{"compound": "cubic Ir(100) on top of tetragonal BaSrTi2O6(110) [perovskite (100)]", "method": "r2SCAN+rVV10 with HSE06 band edges", "remark": "this method failed a lab check: a barrier's change between two metals on one substrate", "Schottky barrier Φn [eV]": 0.528, "Schottky barrier Φp [eV]": 2.78}